DFT results

DFT-LDA predicts that VPtTe4 (vanadium platinum telluride) [C2/m] (ε_[001] = -1.5%, uniaxial) has a magnetic moment of 0.24 μB/atom.